HSE12s predicts that the Ni<sub>2</sub>PtCo<sub>3</sub> (1 0 0) surface (C2/m) (11.4 Å slab) has a calculated bandgap of 0.00 eV.